First-principles data

formula & system & theory & remark & result \\
\hline
F⁻-induced Si–N bond scission in Si(NH$_{2}$)$_{2}$F-NHSiH$_{3}$ (a cluster representing silicon nitride) in water & no further explicit waters, etchant at 1 mol/L, associative path & ωB97M-V/C-PCM//B3LYP-D4 & this method missed its lab check; with so few waters the separated reactants lie too high, so the etchant seems too reactive; ωB97M-V's Si-N barriers are far below those from measured etch rates & Gibbs free energy barrier at 25 °C (largest rise from the reactants or any preceding minimum) 125.6 kJ mol⁻¹; log10 of the per-bond transition state theory rate in s⁻¹ at 25 °C in 1 M etchant -9.2 \\
thermal ALD of Rh on Rh(111) from Rh(EtCp)(chd), then O2, then NH3 & doses: 10 Pa for 2 s then 100 Pa for 10 s then 100 Pa for 10 s, with 5 s purges, chd: 1,3-cyclohexadiene & a mean-field microkinetic model on optB88-vdW//rev-vdW-DF2 (worse than guessing on published processes) & this model missed its lab check; depends on steps whose barriers are unknown; the model has no sink for the precursor's carbon, so any that stays limits growth; no growth of Rh, with solid C favoured; that may be false, as this functional puts deposition too far uphill & net growth per cycle (GPC) of Rh at 100 °C 0.00 atoms/nm² \\
bare W(110) & reaction HfCl4 → HfCl3* + Cl* at a full inhibitor layer of iodoethane (bound by EtI → C2H4* + I* + ½ H2; 2.7 per nm²), less one molecule per cell,, 1.48 nm² cell & optB88-vdW//r²SCAN+rVV10 & not checked against measurements; the inhibitors move aside, over an unknown barrier; the reference layer relaxed to a lower form & ΔE$_{rxn}$ (separated reactants → adsorbed products) -1.87 eV \\
Ruddlesden-Popper Ba4Sn3O10 & stress-free, space group I4/mmm & r²SCAN+rVV10 & not checked against measurements & O-projected weight of the valence band edge 0.99; fractional contribution of tin to the conduction band edge 0.60; fractional contribution of oxygen to the conduction band edge 0.38 \\